First-principles data

Compound & Symmetry & Functional & E_form [eV per atom] \\
\hline
Sr4BaO5 & I4/mmm & r²SCAN & -2.91 \\